[r2SCAN meta-GGA] AlTaO4 (space group P1), Cm order with 62% unlike pairs: energy relative to the Cmc21 ordering = -75.89 meV/atom